{"formula": "calcite-type chromium borate", "xc": "r2SCAN+U", "bulk modulus K [GPa]": 214}